Q: What does DFT (PBEsol) give for PdNiV6 in Pm-3, no. 200?
A: The calculated Eg is 0.00 eV.

Q: What does DFT-LDA give for CoFe7 in I4/mmm, no. 139?
A: The calculated Eg is 0.00 eV.

Q: What does DD-RSH-CAM give for rocksalt KBr in Fm-3m, no. 225 (-3% uniaxial strain along [111])?
A: The calculated Eg is 7.58 eV.
Experimentally, unstrained KBr (Fm-3m) has a band gap of 7.5 eV.

Q: What does HSE06 hybrid DFT give for alpha-Ta2C (-3% biaxial strain in the (10-10) plane)?
A: The calculated Eg is 0.00 eV.
In the lab, unstrained Ta2C (P-3m1) shows a band gap of 0 eV (a metal, no gap).

Q: What does HSE06 hybrid DFT give for AgZrSc4 in P4/mmm, no. 123?
A: The calculated Eg is 0.00 eV.

Task: estimate the HSE06+D3(BJ) result for C10H10Br6IN2P in C2/m, no. 12.
Answer: calculated Eg 1.68 eV

Q: What does r2SCAN meta-GGA give for PbMg4SiO8 in P3m1, no. 156?
A: The calculated Eg is 2.50 eV.

Q: What does r2SCAN meta-GGA give for ZnGaAlS4 in I-4?
A: The calculated Eg is 3.52 eV.

Q: What does HSE12 give for TaV3Co4Ge4 in Cm?
A: The calculated Eg is 0.00 eV.

Task: estimate the LAK result for Al4Ag3La2Ge in P-4m2, no. 115.
Answer: calculated Eg 0.00 eV

Q: What does r2SCAN+SOC give for Al3PtNi2 in P3m1, no. 156 (+1% biaxial strain in the (10-10) plane)?
A: The calculated Eg is 0.00 eV.

Q: What does DFT (PBEsol) give for Ni3PtSi2 in P-6m2, no. 187?
A: The calculated Eg is 0.00 eV.